Simulation summary

We ran PBEsol on Au₃Cu₃Sn₂ (Amm2) (+4.5% [010]/[100] shear strain) and found that its density of states within about 0.2 eV of the Fermi level is 0.275 states/eV per atom, its energy relative to the unstrained cell is 3.661 meV/atom and its shear stress is 1.414 GPa.
When PtNi₃ (Pmmm) (+2.4% [010] uniaxial strain) is calculated with MEAM (force field), the volume is 12 Å³/atom.